Computed values

Q: What does r2SCAN+rVV10 give for AcSBr in P21/c?
A: The density is 5.70 g/cm³, the energy above competing phases is 12 meV/atom and the cohesive energy is 5.26 eV/atom.

Q: What does r2SCAN give for magnesium cadmium zinc oxide (MgCdZn<sub>2</sub>O<sub>4</sub>) in I-42m?
A: The bulk modulus is 131 GPa.

Task: estimate the r2SCAN result for ZnGa2GeN4 in Pmn21.
Answer: electronic permittivity by r2SCAN 5.46

Q: What does r2SCAN+D4 give for Ge2AsS2 in C2/m?
A: The computed band gap is 0.00 eV.